Simulation summary

Calculations on an O atom (bonded to 1 In, 2 Ga and 1 Zn; 2.84 Å from the defect) at interstitial H (charge -1; as H on metal; nearest metals Ga at 1.7 Å, In at 1.8 Å, Zn at 3.0 Å, In at 3.0 Å and Zn at 3.1 Å) in amorphous phase of In-Ga-Zn-O with 2:1:2 cation stoichiometry with LAK on r2SCAN geometries (remark: such values missed their lab check; a learned potential made the glass; usually not the lowest form at this charge; includes a lasting rearrangement of the glass) yield a C_Q(¹⁷O) of 1.84 MHz.
With HSE06 on r2SCAN geometries, we obtain for an O atom (bonded to 2 In and 2 Zn; 2.52 Å from the defect) at an O vacancy holding one H (charge -1; as H on metal; the missing O was bonded to 1 In, 1 Ga and 2 Zn; nearest metals Ga at 1.8 Å, Zn at 2.1 Å, In at 2.4 Å, Zn at 2.7 Å and Ga at 3.2 Å) in amorphous phase of In-Ga-Zn-O with 3:2:1 cation stoichiometry (remark: such values missed their lab check; a learned potential made the glass; it may ionize in a larger cell; metals trap two of the electrons, and in HSE06 such forms are almost never as stable as charge +1) a C_Q(¹⁷O) of 1.84 MHz.
With r2SCAN meta-GGA, we obtain for an O atom (bonded to 1 Ga and 3 Zn; 3.20 Å from the defect) at an O vacancy (charge +2; the missing O was bonded to 3 Ga; nearest metals Ga at 1.8 Å, Ga at 1.8 Å, Ga at 2.3 Å, Zn at 3.3 Å and Zn at 3.4 Å) in amorphous Ga-Zn oxide (Ga:Zn = 1:1) (remark: such values missed their lab check; a learned potential made the glass; includes a lasting rearrangement of the glass) a C_Q(¹⁷O) of -2.36 MHz and an asymmetry parameter η of the electric field gradient tensor of 0.52.
With HSE06 on r2SCAN geometries, we obtain for an O atom (bonded to 4 Zn; 3.19 Å from the defect) at interstitial H (charge +1; as a hydroxyl; nearest metals Zn at 2.4 Å, Zn at 2.5 Å, Zn at 2.6 Å, Zn at 2.8 Å and Zn at 2.8 Å) in amorphous Ga-Zn oxide (Ga:Zn = 1:5) (remark: such values missed their lab check; a learned potential made the glass) a C_Q(¹⁷O) of 1.87 MHz.